Simulation summary

H_i near the a-HfO2/a-SiO2 interface (within amorphous HfO2, 4.0 Å off interface 1, attached to 1 O in charge state q = +2, to 3 Hf in charge state q = -1) was studied in HISS (remark: one site in one model; a metastable level in HSE06; the H stays a proton, with its electrons on the stack's own atoms; its depth differs with its charge; the same calculation in HSE06 missed its lab check), where its (0/-1) charge transition level above the VBM of amorphous HfO2 equals 2.97 eV.

Within TASK, O-vacancy defect near the interface of an amorphous HfO2 film on amorphous Al2O3 (4.1 Å deep in the a-HfO2 layer measured from interface 1, bonded to 3 Hf) (remark: one site in one model; the glass itself may hold the carrier; the same calculation in HSE06 missed its lab check) is found to have a (0/-1) charge transition level above the VBM of amorphous HfO2 of 4.48 eV and a (-1/-2) charge transition level above the VBM of amorphous HfO2 of 4.64 eV.

Within HSE, nitrogen vacancy near the HfO2/GaN(0001) interface (3.5 Å into the GaN from interface 2 (N-face (000-1) GaN against HfO2), site bonded to 4 Ga) (remark: one site in one model; this method missed its lab check) is found to have a (+1/-1) charge transition level above the VBM of amorphous HfO2 of 3.80 eV and a CTL (+1/-1) depth below the a-HfO2 CBM of 1.75 eV.